DFT results

gas-phase reaction Zn(NMe2)2 + H2O → Zn(NMe2)(OH) + HNMe2
functional: PBE0-D3(BJ)
remark: not checked against measurements
ΔrH(298 K): -24.5 kJ/mol
ΔS(298 K, 1 bar) for the reaction: 31 J/(mol K)

gas-phase dissociation TiCp2Me → TiCp2 + CH3
functional: r2SCAN-D4//ωB97X-D3(BJ)
remark: not checked against measurements
bond dissociation energy at 0 K: 2.06 eV

rutile TiO2 with 2 Al for Ti and 1 O vacancy in 16 formula units, lowest arrangement found, (110) film strained 50% of the way to the lattice of RuO2, space group Cm, the ideal rutile cell's axes a ≤ b
functional: r2SCAN+rVV10
remark: not checked against measurements; the rutile cell can't hold a distortion that may lower it; for one orientation of the dopants
unit-cell edge length a: 4.521 Å
b-axis length: 4.521 Å
c-axis lattice constant: 3.023 Å
V/Z: 30.90 Å^3
greatest deviation of any interaxial angle from 90°: 1.2 degrees

solid Mg(C8H20N2)(hfac)2 (C8H20N2 has SMILES CCN(CC)CCN(C)C), molecular crystal, space group P21/c, 4 formula units per primitive cell, an ordered model of a disordered crystal
functional: rev-vdW-DF2
calculated density: 1.561 g/cm3
length of the unique-axis lattice vector: 13.305 Å

wurtzite-phase GaN(0001) layer between two silver (111) contacts held at the same potential, idealized single-domain stack with sharp interfaces, film of 8 cation planes, its in-plane lattice imposed on cubic close-packed Ag
functional: LDA on r2SCAN+rVV10 geometries
remark: not checked against measurements
E_⊥ in the film (normal to the film plane, negative if opposing P): -4.4 MV/cm

HfN [Fm-3m], N lattice sites left vacant at random, 2.9 defects per 100 lattice sites, i.e. 6% of the N sublattice, static lattice, directionally averaged
functional: r2SCAN + Kubo-Greenwood on PBEsol geometries
remark: not checked against measurements
residual (zero-temperature) resistivity: 30.4 μΩ-cm
concentration-normalised residual resistivity of the defects: 11 μΩ cm per % of sites

Al₀.₆₇Sc₀.₃₃N, layered hexagonal, buckling suppressed by constraint, La dopant on 16.7% of cation sites, Al₂₄Sc₁₆La₈N₄₈ SQS supercell, one configuration, coherent with wurtzite (0001) at -3% biaxial strain
functional: r2SCAN+rVV10
mean q_B(Al): 2.47 e
mean q_B(Sc): 1.85 e
mean q_B(La): 1.79 e
mean q_B(N): -2.15 e

c-[C(CHC)CHCHCHCH]* + O* → c-[C(CHC)CCHCHCH]* + OH* on Ru(0001)
functional: rev-vdW-DF2
length of the breaking C-H bond in the transition state: 1.73 Å
H···O distance in the TS geometry (bond making): 1.05 Å
rigid-slab imaginary frequency at the first-order saddle point, given as a positive number: 55 1/cm
net Bader charge on the adsorbate in the activated complex: -1.53 e
E_ZPE(TS) − E_ZPE(IS): -0.08 eV

amorphous gallium zinc oxide with an atomic Ga:Zn ratio of 1:5, Zn atom (neighbours O at 1.94, 1.95 and 2.01 Å; nearest metal Zn at 2.97 Å; 1.95 Å from the defect) at an O vacancy (charge +1; the missing O was bonded to 1 Ga and 2 Zn; nearest metals Ga at 1.8 Å, Zn at 2.0 Å, Zn at 2.7 Å, Zn at 2.8 Å and Zn at 2.8 Å)
functional: LAK on r2SCAN geometries
remark: a learned potential made the glass; this form is never the stable one in HSE06
l = 0 component of the spin population in the atom's PAW augmentation sphere: 0.012 electrons
p component of the local spin magnetization in the PAW sphere: 0.024 electrons
local d spin magnetization in the PAW sphere: 0.015 electrons

P42/nmc-phase ZrO₂ with 6.25% Y and 3.12% Ge cation substitution, compensated by vacancies on 1.56% of the O sites, fully relaxed, single Zr₂₉Y₂GeO₆₃ SQS
functional: r²SCAN
remark: not checked against measurements
mean optical dielectric constant: 4.97

a-In–Ga–Zn–O with cation ratio In:Ga:Zn = 2:1:2, Zn atom (neighbours O at 1.93, 2.01 and 2.03 Å; H at 1.67 Å; nearest metal Zn at 2.74 Å; 1.67 Å from the defect) at an O vacancy holding one H (charge +1; as H on metal; the missing O was bonded to 1 In, 1 Ga and 2 Zn; nearest metals Zn at 2.0 Å, Zn at 2.0 Å, Ga at 2.2 Å, In at 2.9 Å and Zn at 3.1 Å)
functional: LAK on r2SCAN geometries
remark: such values missed their lab check; a learned potential made the glass; includes a lasting rearrangement of the glass
⁶⁷Zn quadrupole coupling C_Q (eQV_zz/h): 23.5 MHz
electric field gradient asymmetry parameter: 0.32

amorphous SiO₂ bearing 4.1 OH groups per square nanometer, C atom (in a molecule with no bond to the surface; bonded to 4 C) of intact adsorbed dicobalt hexacarbonyl tert-butylacetylene, θ = 0.69 nm⁻²
functional: HSE06 ΔSCF on r2SCAN+rVV10 geometries
remark: not checked against measurements; one small patch, and a learned potential made the glass; the surface is metastable, as it has a lower form
core-level C 1s binding-energy shift (relative to C bonded to 4 C in gaseous CCTBA): -0.85 eV

a-In–Ga–Zn–O with cation ratio In:Ga:Zn = 1:1:4, Zn atom (bonded to 4 O; 2.36 Å from the defect) at interstitial H (charge -1; as a hydroxyl; nearest metals Zn at 2.4 Å, Zn at 2.4 Å, Ga at 3.1 Å, In at 3.4 Å and Ga at 3.4 Å)
functional: LAK on r2SCAN geometries
remark: such values missed their lab check; a learned potential made the glass; metals trap two of the electrons, and in HSE06 such forms are almost never as stable as charge +1
⁶⁷Zn quadrupole coupling C_Q (eQV_zz/h): 25.3 MHz

Mo [Im-3m], jump of one solute Mn atom into a neighboring Mo vacancy, 2.73 Å jump with fractional vector 0.5, 0.5, 0.5
functional: RPBE + a wind-force scattering model
remark: the same calculation in r2SCAN missed its lab check; the functionals differ widely; its sign is often wrong in transition metals
electron-wind coefficient K = Z*_wind ρ for current along the jump (negative for a push along the electron flow): -48 μΩ-cm

gaseous Ni(O)H, name: hydridooxonickel
functional: binary-encounter-Bethe (BEB) theory on Hartree-Fock orbitals with an ωB97M-V threshold
remark: not checked against measurements; Hartree-Fock's electronic state may differ from DFT's; a ground state's spin is unsure
total cross section for ionization by electron impact at 100 eV: 4.60 Å²
total cross section for ionization by electron impact at 200 eV: 4.10 Å²
total cross section for ionization by electron impact at 500 eV: 2.76 Å²
total cross section for ionization by electron impact at 1000 eV: 1.79 Å²

β-Si₃N₄, N vacancy, charge 0, spin 1/2, on the N site with 3 Si at a mean 1.73 Å, about Cs symmetry, nucleus: Si with 3 N at 1.75 to 1.77 Å, 2.99 Å from the atom with the most spin
functional: r2SCAN on HSE06 geometries
net unpaired spin inside the atomic Voronoi polyhedron: 0.099 electrons

amorphous Al₂O₃ surface bearing 7.2 OH groups per nm², reaction O-H* + MoO2Cl2 → O-MoO2Cl* + HCl at a full inhibitor layer of 1,3-diisopropylimidazol-2-ylidene (bound by IiPr → IiPr*; 0.9 per nm²), 1.11 nm² supercell, gas pressure 10 Pa
functional: transition-state theory on rev-vdW-DF2//r2SCAN+rVV10
remark: not checked against measurements; one patch of a glass that a learned potential made; the slab has a lower form; with estimated vibrations
log10 of the net rate per site in s⁻¹ at 250 °C, ignoring competing reactions: 4.2
log10 of the net rate per site in s⁻¹ at 400 °C, ignoring competing reactions: 4.2
log10 of the net rate per site in s⁻¹ at 550 °C, ignoring competing reactions: 4.1

rutile-phase TiO₂, (001) film, -2% epitaxial strain, P42/mnm structure
functional: LDA
remark: not checked against measurements
strain energy relative to the unstrained cell: 30.8 meV per formula unit
avg. in-plane stress (tensile +, compressive −): -8.5 GPa

zinc-blende GeSi [F-43m], In on Ge's site, ordered model, charge -1, no free-carrier scattering
functional: HSE06 (partly with r2SCAN force constants) + T-matrix and Boltzmann transport
remark: the same calculation in r2SCAN missed its lab check on dopants that give free carriers; the real, disordered material conducts heat much less well
k_L (300 K, defect conc. 1e17 cm⁻³): 132 W/mK
phonon thermal conductivity at 300 K and a defect density of 1 × 10¹⁸ cm⁻³: 129 W/mK
κ_ph (T = 300 K, n_def = 1 × 10¹⁹ cm⁻³): 109 W/mK
lattice thermal conductivity at 300 K for a defect concentration of 1 × 10²⁰ cm⁻³: 63.6 W/mK
k_L (300 K, defect conc. 1e21 cm⁻³): 27.0 W/mK

Ru-rich APB in CsCl-structure RuAl, boundary plane (1 1 1), APB vector 1/2[1 -1 1]
functional: RPBE
remark: not checked against measurements
APB formation energy per unit area, elemental Al as the reservoir: 1.959 J/m2

TiN [Fm-3m], free-standing 1.48 nm thick (100) film, 7 atomic layers, 300 K, current along [011]
functional: PBEsol on rescaled r2SCAN geometries
remark: not checked against measurements
width-normalised ballistic conductance for a chemical potential shift of -0.2 eV: 21.5 G₀/nm
width-normalised ballistic conductance for a chemical potential shift of -0.1 eV: 22.9 G₀/nm
width-normalised ballistic conductance for a chemical potential shift of +0.1 eV: 25.7 G₀/nm
width-normalised ballistic conductance for a chemical potential shift of +0.2 eV: 27.4 G₀/nm

gaseous Co(O)H⁺, quartet, rearranged, cation of: hydridooxocobalt
functional: ωB97X-D3(BJ)
harmonic frequency 1 of 3 (lowest to highest): 646 1/cm
harmonic frequency 2 of 3 (lowest to highest): 785 1/cm
harmonic frequency 3 of 3 (lowest to highest): 3816 1/cm

wurtzite GaN, (0001) film at +3% biaxial strain
functional: GGA-PBEsol
remark: not checked against measurements
unit-cell edge length a: 3.278 Å
c-axis lattice parameter: 5.111 Å

monoclinic Hf₀.₅Zr₀.₅O₂ (P21/c) alloyed with Ge at 9.38% of the metal sites, fully relaxed, single Zr₁₅Hf₁₄Ge₃O₆₄ SQS
functional: HSE
remark: not checked against measurements
calculated band gap E_g (counting any defect levels): 5.45 eV

aqueous [Ni(C7H5N2)(H2O)5]⁺, octahedral, triplet, ligand bound by 1 ring N; ligand, in any protonation state: benzimidazole
functional: ωB97M-V/SMD//B3LYP-D4 with 12 explicit outer waters
total IAO charge on the outer water molecules: 0.27 e

Ta [Im-3m], [221] tensile deformation with full transverse and shear relaxation
functional: r²SCAN
relative change in volume ΔV/V_0 under 15% tensile strain: 4.6 %
relative change in volume ΔV/V_0 under 17.5% tensile strain: 5.7 %
relative change in volume ΔV/V_0 under 20% tensile strain: 6.8 %

gaseous RuI2, name: ruthenium diiodide
functional: ωB97M-V//ωB97X-D3(BJ)
anion relaxation energy (E_relaxed − E_neutral geometry): -0.09 eV

the gas-phase oxidative addition Ir(acac)(CO) + SiH2Cl2 → Ir(SiH2Cl)(acac)Cl(CO), acac: acetylacetonate
functional: ωB97X-D3(BJ)
silicon–chlorine distance across the broken bond in the product: 2.99 Å
Mayer bond order (MBO) of the cleaved Si–Cl bond in the product: 0.15
length of the newly formed Ir–Si bond in the product: 2.28 Å
BO_Mayer(Ir–Si) of the new bond in the product: 1.02
length of the newly formed Ir–Cl bond in the product: 2.31 Å
BO_Mayer(Ir–Cl) of the new bond in the product: 0.81

polar orthorhombic (Pca21) HfO2 with Si on 6.25% of the cation sites and uncompensated vacancies on 3.12% of the O sites, stress-free, one quasi-random Hf30Si2O62 cell
functional: HSE
remark: not checked against measurements
K_VRH: 202 GPa
Hill average of the shear modulus, μ_H: 101 GPa

formation of the weakly bound complex InH₃⁺ plus free PH₃ and 2 outgoing electrons by electron impact on gas-phase InH₃(PH₃)
functional: ωB97M-V//ωB97X-D3(BJ)
remark: not checked against measurements
thermodynamic threshold energy at 0 K: 10.01 eV

Nb [Im-3m], Nb-site Mn at the energy barrier top for 1/2[1-11] shear on (110)
functional: RPBE on r2SCAN geometries
remark: not checked against measurements; this method finds another magnetic state
E_seg at the site nearest the fault plane, negative for binding: 0.027 eV
segregation energy at the lowest-energy site near the fault (negative = bound): 0.005 eV

Si-I, substitutional Nb, most stable geometry for each charge state
functional: r²SCAN
defect relaxation volume for q = 0: 10.0 Å^3
lower bound over defect orientations of the formation energy change per unit tensile biaxial strain in the (001) plane, defect charge 0: -94 meV/%
(dE_f/dε_∥)_max over orientations, (001) biaxial strain, tension positive, q = 0: -41 meV/%
rate of change of the formation energy with uniaxial-stress tensile strain along [110], q = 0, lowest value over orientations: -44 meV/%
dE_f/dε for uniaxial stress ∥ [110] (ε > 0 in tension, q = 0, max. over orientations): -19 meV/%